{"formula": "La3Rh2Si4", "sg": "#12", "xc": "r2SCAN", "average QTAIM charge of La [e]": 1.55, "average QTAIM charge of Rh [e]": -1.37, "average QTAIM charge of Si [e]": -0.47}
{"formula": "BaPt5Ge2", "sg": "#71", "xc": "r2SCAN", "average QTAIM charge of Ba [e]": 1.31, "average QTAIM charge of Pt [e]": -0.50, "average QTAIM charge of Ge [e]": 0.60}
{"formula": "ordered Sn3AsTe1.5S0.5", "sg": "#12", "xc": "r²SCAN+rVV10", "average QTAIM charge of Sn [e]": 0.75, "average QTAIM charge of As [e]": -0.79, "average QTAIM charge of Te [e]": -0.63, "average QTAIM charge of S [e]": -1.01}
{"formula": "LaScMgSn2", "sg": "#119", "xc": "r2SCAN", "average QTAIM charge of La [e]": 1.45, "average QTAIM charge of Sc [e]": 1.35, "average QTAIM charge of Mg [e]": 1.44, "average QTAIM charge of Sn [e]": -2.12}
{"formula": "Sr2Ni7P4", "sg": "#31", "xc": "r2SCAN", "average QTAIM charge of Sr [e]": 1.37, "average QTAIM charge of Ni [e]": 0.02, "average QTAIM charge of P [e]": -0.72}
{"formula": "Ti8CoAu3", "sg": "#123", "xc": "r2SCAN", "average QTAIM charge of Ti [e]": 0.76, "average QTAIM charge of Co [e]": -1.48, "average QTAIM charge of Au [e]": -1.33}
{"formula": "YNi4Sn6", "sg": "#121", "xc": "r2SCAN", "average QTAIM charge of Y [e]": 1.62, "average QTAIM charge of Ni [e]": -0.45, "average QTAIM charge of Sn [e]": 0.03}
{"formula": "C16H14FeN6S4", "sg": "#2", "xc": "r²SCAN+rVV10", "average QTAIM charge of Fe [e]": 1.44, "average QTAIM charge of C [e]": 0.25, "average QTAIM charge of N [e]": -1.42, "average QTAIM charge of H [e]": 0.17, "average QTAIM charge of S [e]": 0.16}
{"formula": "SrLaCuGe3", "sg": "Fmmm", "xc": "r2SCAN", "average QTAIM charge of Sr [e]": 1.37, "average QTAIM charge of La [e]": 1.48, "average QTAIM charge of Cu [e]": -0.38, "average QTAIM charge of Ge [e]": -0.82}
{"formula": "Mn2TiSn", "sg": "#225", "xc": "r2SCAN", "average QTAIM charge of Mn [e]": -0.07, "average QTAIM charge of Ti [e]": 0.92, "average QTAIM charge of Sn [e]": -0.78}
{"formula": "Cs2OsO2F4", "sg": "#139", "xc": "r2SCAN", "average QTAIM charge of Cs [e]": 0.94, "average QTAIM charge of Os [e]": 2.67, "average QTAIM charge of O [e]": -0.86, "average QTAIM charge of F [e]": -0.70}
{"formula": "Rb2CmCl5", "sg": "#62", "xc": "r²SCAN+rVV10", "average QTAIM charge of Rb [e]": 0.86, "average QTAIM charge on Cm [e]": 2.07, "average QTAIM charge of Cl [e]": -0.76}
{"formula": "Li3TcH6", "sg": "#58", "xc": "r2SCAN", "average QTAIM charge of Li [e]": 0.88, "average QTAIM charge of Tc [e]": 0.48, "average QTAIM charge of H [e]": -0.52}
{"formula": "LaAgAu", "sg": "P-6m2", "xc": "r2SCAN", "average QTAIM charge of La [e]": 1.58, "average QTAIM charge of Ag [e]": -0.52, "average QTAIM charge of Au [e]": -1.06}
{"formula": "NaMn3I8", "sg": "R-3m", "xc": "r²SCAN+U+rVV10", "average QTAIM charge of Na [e]": 0.84, "average QTAIM charge of Mn [e]": 1.22, "average QTAIM charge of I [e]": -0.56}
{"formula": "Ba2CaAmO6", "sg": "#14", "xc": "r2SCAN", "average QTAIM charge of Ba [e]": 1.59, "average QTAIM charge of Ca [e]": 1.58, "average QTAIM charge of Am [e]": 2.48, "average QTAIM charge of O [e]": -1.21}
{"formula": "CsPbBrCl2", "sg": "#127", "xc": "r²SCAN+rVV10", "average QTAIM charge of Cs [e]": 0.88, "average QTAIM charge of Pb [e]": 1.28, "average QTAIM charge of Br [e]": -0.70, "average QTAIM charge of Cl [e]": -0.73}
{"formula": "Y8ZnGe3Te4", "sg": "#166", "xc": "r²SCAN+rVV10", "average QTAIM charge of Y [e]": 1.70, "average QTAIM charge of Zn [e]": -1.56, "average QTAIM charge of Ge [e]": -2.11, "average QTAIM charge of Te [e]": -1.42}
{"formula": "MgGaON", "sg": "#29", "xc": "r2SCAN", "average QTAIM charge of Mg [e]": 1.72, "average QTAIM charge of Ga [e]": 1.68, "average QTAIM charge of O [e]": -1.62, "average QTAIM charge of N [e]": -1.79}
{"formula": "La2Pt3AuSn4", "sg": "#115", "xc": "r2SCAN", "average QTAIM charge of La [e]": 1.64, "average QTAIM charge of Pt [e]": -1.40, "average QTAIM charge of Au [e]": -0.91, "average QTAIM charge of Sn [e]": 0.46}
{"formula": "KBiZnTe3", "sg": "#11", "xc": "r²SCAN+rVV10", "average QTAIM charge of K [e]": 0.81, "average QTAIM charge of Bi [e]": 0.87, "average QTAIM charge of Zn [e]": 0.56, "average QTAIM charge of Te [e]": -0.75}
{"formula": "TiFeB3", "sg": "Cmcm", "xc": "r2SCAN", "average QTAIM charge of Ti [e]": 1.54, "average QTAIM charge of Fe [e]": 0.52, "average QTAIM charge of B [e]": -0.69}
{"formula": "Ca2GaN", "sg": "#63", "xc": "r2SCAN", "average QTAIM charge of Ca [e]": 1.37, "average QTAIM charge of Ga [e]": -0.75, "average QTAIM charge of N [e]": -2.00}
{"formula": "NiInTeO6", "sg": "#102", "xc": "r²SCAN+U", "average QTAIM charge of Ni [e]": 1.53, "average QTAIM charge of In [e]": 2.05, "average QTAIM charge of Te [e]": 3.42, "average QTAIM charge of O [e]": -1.17}
{"formula": "BiHP4O12", "sg": "#2", "xc": "r2SCAN", "average QTAIM charge of Bi [e]": 2.26, "average QTAIM charge of H [e]": 0.68, "average QTAIM charge of P [e]": 3.88, "average QTAIM charge of O [e]": -1.54}
{"formula": "BeP2", "sg": "P21/c", "xc": "r2SCAN", "average QTAIM charge of Be [e]": 1.59, "average QTAIM charge of P [e]": -0.80}
{"formula": "monoclinic RbH2PO4", "sg": "#11", "xc": "r2SCAN", "average QTAIM charge of Rb [e]": 0.91, "average QTAIM charge of H [e]": 0.67, "average QTAIM charge of P [e]": 3.88, "average QTAIM charge of O [e]": -1.53}
{"formula": "ScZrGa4", "sg": "#71", "xc": "r2SCAN", "average QTAIM charge of Sc [e]": 1.43, "average QTAIM charge of Zr [e]": 1.29, "average QTAIM charge of Ga [e]": -0.68}
{"formula": "MgHf2Pd3", "sg": "P4/mmm", "xc": "r2SCAN", "average QTAIM charge of Mg [e]": 1.56, "average QTAIM charge of Hf [e]": 1.67, "average QTAIM charge of Pd [e]": -1.63}
{"formula": "K2MoCl2F4", "sg": "#12", "xc": "r²SCAN+U", "average QTAIM charge of K [e]": 0.91, "average QTAIM charge of Mo [e]": 2.45, "average QTAIM charge of Cl [e]": -0.69, "average QTAIM charge of F [e]": -0.72}
{"formula": "Ag2CuInSe4", "sg": "I-42m", "xc": "r2SCAN", "average QTAIM charge of Ag [e]": 0.38, "average QTAIM charge of Cu [e]": 0.49, "average QTAIM charge of In [e]": 1.14, "average QTAIM charge of Se [e]": -0.60}
{"formula": "ordered Hf0.8Zr0.2Rh", "sg": "#123", "xc": "r2SCAN", "average QTAIM charge of Hf [e]": 1.62, "average QTAIM charge of Zr [e]": 1.49, "average QTAIM charge of Rh [e]": -1.60}